compound; space group; case; theory; remark; substitution energy E_sub [eV]
AsHRb2Zn; P21/m; Ga incorporated on the Zn sublattice, 1 in every 6 substituted; PBEsol; -; 0.55
KB3H8; Cmcm; Ga substituting for B (4-fold site), 1 in 12; PET-OMAD-S+D3(BJ) (machine-learned potential); -; 1.26
Ni5V4; I4/mmm; Co incorporated on the Ni sublattice (next to 8 Ni and 4 V), 1 in every 15 substituted; BEEF-vdW; doubtful: it includes the strain energy of another functional's geometry; 0.26
antiferrodistortive strontium titanate; -; S incorporated on the O sublattice (6-fold site), 1 in every 24 substituted; HSE06; -; 4.37
4H-zinc sulfide; P63mc; Ca incorporated on the Zn sublattice (site 2 of 2), 1 in every 16 substituted; HSE06; doubtful: it includes the strain energy of another functional's geometry; -1.43
Ag3Al; C2/m; Pb incorporated on the Al sublattice, 1 in every 8 substituted; r²SCAN+SOC; doubtful: it includes the strain energy of another functional's geometry; 0.89
Ga3N2P; P3m1; In incorporated on the Ga sublattice (next to 1 N), 1 in every 12 substituted; HSE06; -; 1.88
Si9Sn7; Pmm2; In incorporated on the Sn sublattice (site 6 of 7), 1 in every 14 substituted; r2SCAN; -; 0.03
SnGe4; I41/a; Ga substituting for Sn, 1 in 6; r²SCAN+SOC; -; -0.04
Ba5Ge2Sn; Fmmm; Ca incorporated on the Ba sublattice (14-fold site), 1 in every 20 substituted; PBEsol; -; -0.05
Ag2AsCuO4; P1; Au incorporated on the Ag sublattice (8-fold site), 1 in every 10 substituted; MACE-MPA-0 (machine-learned potential); -; 0.91
copper(I) tetracyanoborate; P-43m; Al incorporated on the N sublattice, 1 in every 16 substituted; r2SCAN; -; 4.45
Ge3RhY3; P-1; As incorporated on the Ge sublattice (next to 1 Ge, 3 Rh and 5 Y), 1 in every 12 substituted; PBEsol; -; -0.39
GeI2La2; R-3m; As incorporated on the Ge sublattice, 1 in every 7 substituted; r²SCAN+D3(BJ)-ATM; doubtful; -1.85
CuZn8; I4/mmm; In incorporated on the Zn sublattice (next to 2 Cu and 10 Zn), 1 in every 24 substituted; HSE06; -; 0.50
Sr3Al3Ge2SbO14; P321; Sc substituting for Sr, 1 in 6; PET-OMat-S (machine-learned potential); -; 0.80